{"compound": "orthorhombic W2Mo(110) surface", "space_group": "Cmme", "system": "5.1 Å film", "method": "DFT-LDA", "workfunction [eV]": 4.54}
{"compound": "TiCrAlC", "space_group": "P-3m1", "system": "(10-10) surface, 12.8 Å film", "method": "DFT (PBEsol)", "remark": "doubtful", "workfunction [eV]": 3.55}